{"formula": "scandium orthoaluminate", "sg": "R3c, rhombohedral", "xc": "DFT-PBE", "enthalpy of formation [eV per atom]": -3.23}
{"formula": "Tl5RbCl5Br", "sg": "Pmmm, orthorhombic", "case": "-2.4% biaxial strain parallel to (001)", "xc": "DFT-PBE", "d_max from Rb to its first coordination shell [Å]": 3.346, "perpendicular strain ε⊥ along the (001) normal [%]": 2.367}
{"formula": "VAsBr", "sg": "Cmmm", "xc": "DFT-PBEsol", "net spin moment [μB per atom]": 0.00}
{"formula": "In8Se5S3", "sg": "P3m1", "case": "+2.25% shear strain between [1-100] and [11-20]", "xc": "PBE+D3(BJ)", "mean nearest-neighbor separation [Å]": 2.604, "min. Se–1NN distance [Å]": 2.637, "d_max from Se to its first coordination shell [Å]": 2.647}
{"formula": "PbSnHf2O6", "sg": "P4/mmm", "xc": "DFT-PBEsol", "ρ [g/cm^3]": 9.378, "a [Å]": 4.101}
{"formula": "Sr4Mn6SO16", "sg": "Fmm2", "xc": "PBE+U", "maximum atom-resolved spin moment [μ_B]": 3.710}
{"formula": "PtNi3", "sg": "C2/m, monoclinic", "case": "moments aligned ferromagnetically", "xc": "PW91", "average DOS within approximately ±0.4 eV of the Fermi level [states/eV per atom]": 1.489, "spin polarisation in the vicinity of the Fermi level [%]": -59.11, "maximum atom-resolved spin moment [μ_B]": 0.785}
{"formula": "Pb4SnS2Te3", "sg": "C2/m", "xc": "PET-OMat-S (machine-learned potential)", "enthalpy of formation [eV per atom]": -0.41}
{"formula": "Cu2InGaS4", "sg": "I-4, tetragonal", "xc": "HSEsol", "calculated direct gap Eg,dir [eV]": 1.634}
{"formula": "Hf2ZrGeO8", "sg": "P2/m, monoclinic", "case": "(001) biaxial strain, ε∥ = -1.5%, ε⊥ = 0", "xc": "DFT-PBEsol", "calculated E_gap [eV]": 2.74}
{"formula": "Cu3Au5", "sg": "I4/mmm, tetragonal", "xc": "DFT-PBEsol", "mean atomic volume [Å^3/atom]": 15.0}
{"formula": "stannic selenide", "sg": "P42/mnm, tetragonal", "xc": "DFT-PBEsol", "ρ [g/cm^3]": 5.585, "mean nearest-neighbor separation [Å]": 2.668, "a [Å]": 6.416, "c-axis length [Å]": 3.996, "⟨d⟩ from the Se site to its 3 NNs [Å]": 2.702, "experiment": "SnSe2 (trigonal, P-3m1): density 6.01 g/cm³"}